DFT results

Task: estimate the r2SCAN meta-GGA result for the 24 In atoms in InGaZnO$_{4}$ (amorphous) (no defects, quench #8) (remark: such values missed their lab check, which had only other elements; a learned potential made the glass).
Answer: absolute indium-115 quadrupolar coupling C_Q averaged over all indium atoms 228 MHz, mean absolute ¹¹⁵In quadrupolar coupling constant C_Q over the 8 sites coordinated by 5 O atoms 274 MHz and mean absolute ¹¹⁵In quadrupolar coupling constant C_Q over the 15 sites coordinated by 6 O atoms 197 MHz